Simulation summary

Formula; Case; Functional; Result
the sixth transition state in the aqueous cleavage of the Si-N bond of Si(NHSiH3)3-NH2 (a cluster model of silicon nitride) by water (helped by H3PO4); "3 further explicit waters, etchant at 1 mol/L, associative path; at this point: Si-N breaks"; ωB97M-V/SMD//B3LYP-D4; "WBI(Si–N_leaving) 0.14; charge of the central Si in Knizia's intrinsic atomic orbital scheme 1.76 e; net atomic charge of the leaving N from IAO population analysis -0.82 e"
the second intermediate in the aqueous cleavage of the Si-N bond of Si(NH2)3-NHSiH3 (a cluster model of silicon nitride) by NH2OH (by its O); "3 further explicit waters, etchant at 1 mol/L, associative path; at this point: adduct"; ωB97M-V/SMD//B3LYP-D4; "WBI(Si–N_leaving) 0.54; charge of the central Si in Knizia's intrinsic atomic orbital scheme 1.72 e; net atomic charge of the leaving N from IAO population analysis -1.00 e; new-bond Si–O Wiberg index 0.57"
first transition state of the Si-N bond-breaking wet-etch reaction between aqueous H3PO4 and Si(NHSiH3)F2-NHSiH3 (SiN_x cluster model); "3 further explicit waters, etchant at 1 mol/L, associative path; at this point: Si-O forms"; ωB97M-V/SMD//B3LYP-D4; "WBI(Si–N_leaving) 0.83; charge of the central Si in Knizia's intrinsic atomic orbital scheme 1.91 e; net atomic charge of the leaving N from IAO population analysis -1.19 e; Si-O WBO (bond being formed) 0.17"
the second transition state in the aqueous cleavage of the Si-N bond of Si(NH2)2-NH in the ring Si(NH2)2NH(SiH2NH)2 (a cluster model of silicon nitride) by acid hydrolysis with H3O⁺; "3 further explicit waters, etchant at 1 mol/L, associative path; at this point: 2 H transfers"; ωB97M-V/SMD//B3LYP-D4; "WBI(Si–N_leaving) 0.69; charge of the central Si in Knizia's intrinsic atomic orbital scheme 1.71 e; net atomic charge of the leaving N from IAO population analysis -1.15 e"
first transition state in the aqueous cleavage of the Si-N bond of Si(OH)3-NH2 (a cluster model of silicon nitride) by acid hydrolysis with H3O⁺; "2 further explicit waters, etchant at 1 mol/L, associative path; at this point: Si-O forms"; ωB97M-V/SMD//B3LYP-D4; "WBI(Si–N_leaving) 0.54; charge of the central Si in Knizia's intrinsic atomic orbital scheme 1.92 e; net atomic charge of the leaving N from IAO population analysis -0.79 e; Si-O WBO (bond being formed) 0.07"
third transition state of H3PO4-aided water attack on the silicon nitride model cluster Si(NH2)2F-NHSiH3 in aqueous solution (Si–N cleavage pathway); "3 further explicit waters, etchant at 1 mol/L, associative path; at this point: Si-O forms"; ωB97M-V/SMD//B3LYP-D4; "WBI(Si–N_leaving) 0.74; charge of the central Si in Knizia's intrinsic atomic orbital scheme 1.85 e; net atomic charge of the leaving N from IAO population analysis -1.19 e; Si-O WBO (bond being formed) 0.06"
third transition state in the aqueous cleavage of the Si-N bond of Si(NH2)2(OH)-NHSiH3 (a cluster model of silicon nitride) by HF with H3O⁺; "3 further explicit waters, etchant at 1 mol/L, its parts already together, associative path; at this point: Si-O forms"; ωB97M-V/SMD//B3LYP-D4; "WBI(Si–N_leaving) 0.74; charge of the central Si in Knizia's intrinsic atomic orbital scheme 1.84 e; net atomic charge of the leaving N from IAO population analysis -1.21 e; Si-O WBO (bond being formed) 0.08"
the third transition state in the aqueous cleavage of the Si-N bond of Si(NHSiH3)(NH2)2-NH2 (a cluster model of silicon nitride) by acid hydrolysis with H3O⁺; "3 further explicit waters, etchant at 1 mol/L, associative path; at this point: 2 H transfers"; ωB97M-V/SMD//B3LYP-D4; "WBI(Si–N_leaving) 0.39; charge of the central Si in Knizia's intrinsic atomic orbital scheme 1.72 e; net atomic charge of the leaving N from IAO population analysis -0.77 e"
the second intermediate in the aqueous cleavage of the Si-N bond of Si(NH2)2-NH in the ring Si(NH2)2NH(SiH2NH) (a cluster model of silicon nitride) by H3PO4; "3 further explicit waters, etchant at 1 mol/L, associative path; at this point: adduct"; ωB97M-V/SMD//B3LYP-D4; "WBI(Si–N_leaving) 0.39; charge of the central Si in Knizia's intrinsic atomic orbital scheme 1.74 e; net atomic charge of the leaving N from IAO population analysis -0.96 e; new-bond Si–O Wiberg index 0.66"
the second intermediate in the aqueous cleavage of the Si-N bond of Si(NHSiH3)F2-NHSiH3 (a cluster model of silicon nitride) by H3PO4; "3 further explicit waters, etchant at 1 mol/L, associative path; at this point: adduct"; ωB97M-V/SMD//B3LYP-D4; "WBI(Si–N_leaving) 0.45; charge of the central Si in Knizia's intrinsic atomic orbital scheme 1.90 e; net atomic charge of the leaving N from IAO population analysis -0.94 e; new-bond Si–O Wiberg index 0.62"
fourth intermediate in the aqueous cleavage of the Si-N bond of Si(NHSiH3)3-NH2 (a cluster model of silicon nitride) by water (helped by H3PO4); "3 further explicit waters, etchant at 1 mol/L, associative path; at this point: adduct"; ωB97M-V/SMD//B3LYP-D4; "WBI(Si–N_leaving) 0.43; charge of the central Si in Knizia's intrinsic atomic orbital scheme 1.69 e; net atomic charge of the leaving N from IAO population analysis -0.74 e"
first Si-N cleavage intermediate (silicon nitride cluster model SiF3-N(SiH3)2, etchant HF, aqueous); "3 further explicit waters, etchant at 1 mol/L, associative path; at this point: adduct"; ωB97M-V/SMD//B3LYP-D4; "WBI(Si–N_leaving) 0.74; charge of the central Si in Knizia's intrinsic atomic orbital scheme 1.99 e; net atomic charge of the leaving N from IAO population analysis -1.34 e"